Within GGA-PBEsol, ordered ZrTa0.5Nb0.5Ge [Immm] ((001) in-plane biaxial strain of +2.4%) is found to have a volume per atom of 18.8 Å³/atom.
In2CuNaSe4 [C2] was studied in GGA-PBEsol, where its energy at which optical absorption first reaches 10 per micrometre equals 1.557 eV, its reflectance at 589 nm equals 30.19 %, its refractive index at a wavelength of 589 nm equals 2.784, its extinction coefficient k at 589 nm equals 1.277, its refractive index at a wavelength of 193 nm equals 1.784 and its extinction coefficient k at 193 nm equals 1.830.
Zr8C4O [P-4m2] was studied in SevenNet-l3i5 (machine-learned potential), where its volume per atom equals 15.8 Å³/atom.
ordered Li0.5Na0.5BiTe2 [P2/m] was studied in PET-MAD-S 1.6 (machine-learned potential) (remark: without LO-TO splitting), where its highest-frequency Γ mode without LO–TO splitting equals 159 1/cm.
ordered MoTaS2.5Te1.5 [P3m1] was studied in GGA-PBEsol (remark: doubtful), where its magnetic moment per atom equals 0.00 μB per atom.
Nb2Zr2CN3 [R-3m] was studied in LDA, where its D(E) averaged from about 0.2 eV below to about 0.2 eV above EF equals 0.357 states/eV per atom.
Within PET-MAD-S 1.6 (machine-learned potential), TaHf3C4 [Pm-3m] (remark: without LO-TO splitting) is found to have a highest-frequency Γ mode without LO–TO splitting of 577 1/cm.
Within r²SCAN, Hg2NI [P6_3/mmc] (at the lattice parameters of Hg2NBr) is found to have a hole effective mass mh* harmonically averaged over directions of 0.563 mₑ.
AgLiC2 [P-6m2] was studied in r²SCAN, where its calculated band gap Eg equals 1.48 eV.
monoclinic Cu2SiS3 [Cc] (+3% biaxial strain in the (001) plane) was studied in GGA-PBEsol, where its conduction-band effective mass equals 0.19 mₑ.
ordered CaGe2Se1.5S1.5 [P2/m] was studied in GGA-PBEsol, where its lowest optical phonon frequency at Γ (imaginary shown as negative) equals -76.77 1/cm.
WC-type MoC (ε_[1-100] = -2%, uniaxial) was studied in SCAN, where its calculated band gap Eg equals 0.00 eV. In experiments on unstrained MoC (phase not stated), the band gap is 0 eV (a metal, no gap).
CrRhPtPd [P4mm] was studied in PET-OMat-S (machine-learned potential), where its volume per atom equals 14.1 Å³/atom.
In2Sc2YN5 [Immm] was studied in r²SCAN, where its mass density equals 6.294 g/cm^3 and its average nearest-neighbor distance ⟨dNN⟩ equals 2.286 Å.
Within WC, BaSr3Au4Sn4 [C2/m] is found to have a D(E) averaged from about 0.4 eV below to about 0.4 eV above EF of 0.578 states/eV per atom.
Within rSCAN, PdCo3Fe4B4 [Amm2] (remark: doubtful: it includes the strain energy of another functional's geometry) is found to have a formation energy per atom of -0.16 eV per atom.
CaC4O4 [I41/amd] (+1.6% uniaxial strain along [100]) was studied in GGA-PBEsol, where its volume per atom equals 13.7 Å³/atom.
CoAg3Cu4 [P2/m] was studied in GGA-PBEsol, where its polycrystalline longitudinal elastic wave velocity vl equals 4.694 km/s, its isotropic aggregate VS equals 2.296 km/s and its Debye temperature derived from elastic moduli equals 324.1 K.
Within HSE06, HfBaS3 [R-3] is found to have a formation energy per atom of -1.98 eV per atom.
Ni3SrO4 [Pm-3n] (at the lattice parameters of CaNi3O4) was studied in HSE06, where its magnetic moment per atom equals 0.00 μB per atom.
Within SevenNet-l3i5 (machine-learned potential), ZnCdMgSe2S [P2_1] is found to have an E − E(C2 ordering) of -0.245 meV atom⁻¹.
Within HSE06, YbRbSe2 [R-3m] (at the lattice parameters of RbEuSe2) (remark: 4f levels left out) is found to have a calculated band gap Eg of 3.10 eV.
C22H12N2O2S [P-1] (P = 1.5 GPa) was studied in rVV10, where its longest center-to-vertex distance in the H coordination polyhedron equals 1.090 Å and its relative volume change equals -7.735 %.
M'-TaYO4 [P2/c] (+1.2% [100]/[010] shear strain) was studied in r²SCAN, where its E_strained − E_unstrained equals 0.410 meV atom⁻¹ and its shear stress equals 0.891 GPa.
PdCaBN [P4/nmm] was studied in HSE06, where its volume per atom equals 13.6 Å³/atom.
ordered Au2Te0.5Se2.5 [I4/m] was studied in GGA-PBEsol, where its formation energy per atom equals 0.02 eV per atom.
C4H15B11Br6Ge [P-1] was studied in rVV10, where its conduction-band effective mass equals 0.97 mₑ.
MgAgPS2O2 [C2] was studied in DD-RSH-CAM, where its calculated band gap Eg equals 4.82 eV.
Within mBJ, C8O4Se2 [Pca21] is found to have a calculated minimum vertical band gap of 2.283 eV.
Zn3CoLa [Pm-3m] (P = 10 GPa) was studied in LDA, where its D(E) averaged from about 0.2 eV below to about 0.2 eV above EF equals 0.753 states/eV per atom and its largest atomic spin magnetic moment equals 0.000 μ_B.
rhombohedral graphite (C) [R-3m] (+2% [0001] uniaxial strain, lateral dimensions fixed) was studied in TASK, where its reflectance at 589 nm equals 25.71 %, its refractive index at a wavelength of 589 nm equals 2.415, its extinction coefficient k at 589 nm equals 1.157, its refractive index at a wavelength of 193 nm equals 0.813 and its extinction coefficient k at 193 nm equals 0.883. In the lab, unstrained C (diamond, Fd-3m) shows a refractive index of 2.41 (red light).
HgMoO4 [P2/c] was studied in HSE06 (remark: doubtful: two programs disagree under PBEsol), where its reflectance at 589 nm equals 16.41 %.